We ran r2SCAN on InMoN2 in C2/m (no spin) and found that its density is 7.81 g/cc, its cohesive energy is 4.68 eV atom⁻¹ and its electronic density of states at the Fermi level N(E_F) is 0.10 per eV per atom.
When rhombohedral PtCd4 in R-3m (no spin) is calculated with r2SCAN, the density is 9.08 g/cc, the cohesive energy is 2.09 eV atom⁻¹ and the electronic density of states at the Fermi level N(E_F) is 0.405 per eV per atom.
When monoclinic Hf4CrNi3As4 in Pm is calculated with r2SCAN, the density is 11.24 g/cc, the decomposition energy ΔE_d (compound minus competing phases) is 59 meV/atom, the cohesive energy is 5.32 eV atom⁻¹ and the electronic density of states at the Fermi level N(E_F) is 0.43 per eV per atom.
We ran r2SCAN+rVV10 on trigonal MgAg4Bi2 in P3 and found that its density is 8.38 g/cc, its decomposition energy ΔE_d (compound minus competing phases) is 172 meV/atom, its cohesive energy is 2.70 eV atom⁻¹ and its electronic density of states at the Fermi level N(E_F) is 0.22 per eV per atom.